Calculated properties

Compound  Case  Method  Remark  Reaction energy of ligand uptake [eV]
α-AlF3(01-12) at its fivefold site  reaction AlBr2* + F* + SiBr4(g) → AlBr3* + SiFBr3(g) at a top Al atom (originally bonded to 5 F), 1.92 nm² cell  HSE06-D3(BJ)//r2SCAN+rVV10  not checked against measurements; a state may be metastable  1.09
fluorinated alpha-Al2O3(0001), 15.3 F/nm²  reaction Al* + F* + Si(CH3)3(OCH3)(g) → Al(OCH3)* + SiF(CH3)3(g) at a top Al atom (originally bonded to 3 O and 3 F), 1.37 nm² supercell  r2SCAN+rVV10  not checked against measurements  -0.38